First-principles data

* gas-phase dissociation AlH2(iPr) → AlH(iPr) + H: PBE0-D3(BJ)//ωB97X-D3(BJ) (remark: not checked against measurements) bond dissociation energy at 0 K 3.35 eV
* the gas-phase dissociation In(NH3) → In + NH3: ωB97M-V//ωB97X-D3(BJ) (remark: not checked against measurements) bond dissociation energy at 0 K 0.24 eV
* gas-phase dissociation SbMe2(NCO) → SbMe2 + NCO: CCSD(T)//ωB97X-D3(BJ) (remark: not checked against measurements) bond dissociation energy at 0 K 3.56 eV
* CFCl2 → CCl2 + F (gas phase): r2SCAN-D4//ωB97X-D3(BJ) (remark: not checked against measurements) bond dissociation energy at 0 K 4.40 eV
* gas-phase dissociation Hf(OiPr) → Hf + OiPr: PBE0-D3(BJ)//ωB97X-D3(BJ) (remark: not checked against measurements; an atom's spin-orbit lowering may be too small) bond dissociation energy at 0 K 5.18 eV
* reaction TiF(g) → Ti(g) + F(g): CCSD(T)//ωB97X-D3(BJ) (remark: not checked against measurements; a ground state's spin is unsure) bond dissociation energy at 0 K 5.70 eV
* the gas-phase dissociation Hf(MeCp)(NMe2) → Hf(NMe2) + MeCp: PBE0-D3(BJ)//ωB97X-D3(BJ) (remark: not checked against measurements; a ground state's spin is unsure) bond dissociation energy at 0 K 4.10 eV
* gas-phase dissociation Mo(NtBu)2H → Mo(NtBu)H + NtBu: PBE0-D3(BJ)//ωB97X-D3(BJ) (remark: not checked against measurements; the double hybrid and the other functionals disagree) bond dissociation energy at 0 K 4.63 eV
* CrOF4 → CrF4 + O (gas phase): ωB97M-V//ωB97X-D3(BJ) (remark: not checked against measurements; the double hybrid and the other functionals disagree) bond dissociation energy at 0 K 1.06 eV
* the gas-phase dissociation Nb(NtBu)Cl2 → Nb(NtBu)Cl + Cl: PBE0-D3(BJ)//ωB97X-D3(BJ) (remark: not checked against measurements) bond dissociation energy at 0 K 4.89 eV
* the gas-phase dissociation TeH(NMe2) → TeH + NMe2: PBE0-D3(BJ)//ωB97X-D3(BJ) (remark: not checked against measurements) bond dissociation energy at 0 K 1.59 eV
* gas-phase dissociation n-C3F7OCF=CF2 → n-C3F7 + CF2CFO, parent molecule: perfluoro(propyl vinyl ether): ωB97M-V//ωB97X-D3(BJ) (remark: not checked against measurements) bond dissociation energy at 0 K 2.17 eV
* vapor-phase Pb(OH)2 splitting into neutral Pb(OH) and OH fragments: PBE0-D3(BJ)//ωB97X-D3(BJ) (remark: not checked against measurements) bond dissociation energy at 0 K 3.30 eV
* gas-phase dissociation ZnEt(NCO) → Zn(NCO) + C2H5: r2SCAN-D4//ωB97X-D3(BJ) (remark: not checked against measurements) bond dissociation energy at 0 K 2.84 eV
* the gas-phase dissociation SiF(OSiH3) → Si(OSiH3) + F: PBE0-D3(BJ)//ωB97X-D3(BJ) (remark: not checked against measurements) bond dissociation energy at 0 K 6.33 eV
* gas-phase dissociation SiMe(OH)2 → SiMe(OH) + OH: PBE0-D3(BJ)//ωB97X-D3(BJ) (remark: not checked against measurements) bond dissociation energy at 0 K 3.96 eV
* the gas-phase dissociation OSiMe3 → SiMe3 + O, parent molecule: trimethylsiloxyl radical: B2GP-PLYP-D3(BJ)//ωB97X-D3(BJ) (remark: not checked against measurements) bond dissociation energy at 0 K 4.85 eV
* gas-phase dissociation Sn(hmds)2 → Sn(hmds) + hmds, hmds: bis(trimethylsilyl)amido: ωB97M-V//ωB97X-D3(BJ) (remark: not checked against measurements) bond dissociation energy at 0 K 3.40 eV
* the gas-phase dissociation MoCp(OMe) → MoCp + OCH3: PBE0-D3(BJ)//ωB97X-D3(BJ) (remark: not checked against measurements) bond dissociation energy at 0 K 4.73 eV
* the gas-phase dissociation OsF6 → OsF5 + F: ωB97M-V//ωB97X-D3(BJ) (remark: not checked against measurements) bond dissociation energy at 0 K 3.26 eV
* the gas-phase dissociation RhCp(C2H4)2 → Rh(C2H4)2 + Cp: ωB97M-V//ωB97X-D3(BJ) (remark: not checked against measurements) bond dissociation energy at 0 K 3.33 eV
* WF3Cl → WF2Cl + F (gas phase): CCSD(T)//ωB97X-D3(BJ) (remark: not checked against measurements; a ground state's spin is unsure) bond dissociation energy at 0 K 5.14 eV
* gas-phase dissociation MoOCl(NMe2) → MoOCl + NMe2: r2SCAN-D4//ωB97X-D3(BJ) (remark: not checked against measurements; a ground state's spin is unsure) bond dissociation energy at 0 K 3.25 eV
* gas-phase dissociation BCl2(NEt2) → BCl(NEt2) + Cl: ωB97M-V//ωB97X-D3(BJ) (remark: not checked against measurements) bond dissociation energy at 0 K 5.28 eV
* WSCl → WS + Cl (gas phase): r2SCAN-D4//ωB97X-D3(BJ) (remark: not checked against measurements; a ground state's spin is unsure) bond dissociation energy at 0 K 5.17 eV
* gas-phase dissociation Si(OH)2(OEt)2 → Si(OH)(OEt)2 + OH: r2SCAN-D4//ωB97X-D3(BJ) (remark: not checked against measurements) bond dissociation energy at 0 K 5.62 eV
* NbO(OH)3 → Nb(OH)3 + O (gas phase): ωB97M-V//ωB97X-D3(BJ) (remark: not checked against measurements; a ground state's spin is unsure) bond dissociation energy at 0 K 7.65 eV
* vapor-phase V(NH2)2 splitting into neutral V(NH2) and NH2 fragments: B2GP-PLYP-D3(BJ)//ωB97X-D3(BJ) (remark: not checked against measurements) bond dissociation energy at 0 K 3.77 eV
* C2N2 → NCC + N (gas phase), parent molecule: cyanogen: r2SCAN-D4//ωB97X-D3(BJ) (remark: not checked against measurements) bond dissociation energy at 0 K 8.45 eV
* gas-phase dissociation SnMeI2 → SnI2 + CH3: r2SCAN-D4//ωB97X-D3(BJ) (remark: not checked against measurements) bond dissociation energy at 0 K 1.03 eV
* the gas-phase dissociation BHMe2 → BMe2 + H: CCSD(T)//ωB97X-D3(BJ) (remark: not checked against measurements) bond dissociation energy at 0 K 4.42 eV
* WFCl5 → WCl5 + F (gas phase): r2SCAN-D4//ωB97X-D3(BJ) (remark: not checked against measurements) bond dissociation energy at 0 K 4.15 eV